| formula | case | functional | remark | E(+1/0) − E_v, 1L-MoS₂ [eV] |
|---|---|---|---|---|
| O vacancy with 2 La in place of 2 Hf beside it near the interface of amorphous HfO2 on monolayer MoS2 | z = 1.1 Å into amorphous HfO₂, with z = 0 at interface 1 | HSE06+D3(BJ) | one site in one model; the defect moves or rebonds away from this site; a nearby site is lower; a lower state of another sort isn't counted; includes a wider rearrangement of the stack; this method missed its lab check | 0.54 |